Computed values

ωB97X-D3(BJ) gives gaseous SeH(hmds) (name: (bis(trimethylsilyl)amido)hydridoselenium) a vibrational zero-point energy of 6.500 eV.